Computed values

Compound & System & Functional & Sphere-integrated magnetic moment of the topmost ytterbium atoms [μ_B] \\
\hline
Chevrel-phase YbMo$_{6}$S$_{8}$ & (11$\bar{2}$0)-oriented surface, outermost layer a half-occupied layer of S, subsurface a half-occupied layer of S and Mo & r2SCAN meta-GGA & 0.33 \\